DFT results

an O vacancy near the interface of amorphous HfO2 on monolayer WSe2, 3.2 Å into the amorphous HfO2 from interface 1, at a site bonded to 3 Hf by HISS (remark: one site in one model; shallow levels aren't counted; a nearby site is lower; a lower state of another sort isn't counted; the defect moves or rebonds away from this site; a lower structure may be missing) => most stable charge state for EF at the valence band maximum of monolayer WSe₂ 2 e, energetically favored charge state for a Fermi energy at the bottom of the conduction band of single-layer WSe₂ 1 e
O vacancy near the a-Al₂O₃/monolayer-WSe₂ interface, a-Al₂O₃ side, 2.5 Å from interface 2, site with 3 Al nearest neighbors by HISS (remark: one site in one model; shallow levels aren't counted; a lower structure may be missing) => most stable charge state for EF at the valence band maximum of monolayer WSe₂ 2 e, energetically favored charge state for a Fermi energy at the bottom of the conduction band of single-layer WSe₂ 0.00 e